DFT results

According to r²SCAN, MoO (R3m) has a mass per unit volume of 8.08 g cm⁻³, an energy above the convex hull of competing phases of 298 meV/atom, a cohesive energy (E$_{coh}$) of 5.52 eV/atom and an electronic DOS g(E$_F$) of 0.36 per eV per atom.

At the r²SCAN level, Sm$_2$MoMn$_2$FeGe$_4$ (P$\bar{4}$m2) shows an energy above the convex hull of competing phases of 17 meV/atom and an electronic DOS g(E$_F$) of 0.27 per eV per atom.

According to r²SCAN+rVV10, YSbSe4 (C2/m) has a magnetization M of 0.0 μB/atom.

At the r²SCAN level, FeWN$_2$ (P6$_3$/mmc) shows a magnetization M of 1.0 μB/atom.

According to r²SCAN, the (3-1-21) surface of Fe8Si (R-3) has a γ$_{surf}$ of 2.6 J/m^2.

At the r²SCAN level, BaHfWO$_6$ (P$\bar{1}$) shows an E$_{form}$ of -3.1 eV/atom.

At the r²SCAN level, CaIr5Si3 (Pnma) shows a calculated electronic band gap of 0.0 eV.

At the r²SCAN+U level, SrMnWO$_6$ (P$\bar{1}$) (remark: the magnetic order is undecided) shows a magnetization M of 0.3 μB/atom.